Calculated properties

GGA-PBEsol predicts that a Ru3Co(0001) slab (P63/mmc, hexagonal) (6.2 Å film) has an electronic DOS in a window of about ±0.2 eV centered on the Fermi energy of 1.208 states/eV per atom. HSE gives GaAl5As6 (C222) a theoretical widest gap in the density of states around EF of 2.108 eV and a theoretical HOMO-LUMO gap of 2.108 eV.